Computed values

compound, case, theory, remark, shortest Cu-Ru distance [Å], Bader charge of the Cu solute [e], "expansion normal to the boundary, relative to the clean one [Å]"
Cu solute at the Σ7(0001) twist GB in hcp Ru, "solute in place of Ru, solute density per area 2.26 nm⁻²", DFT-r2SCAN, the solute changed the boundary's structure, 2.46, 0.05, 0.00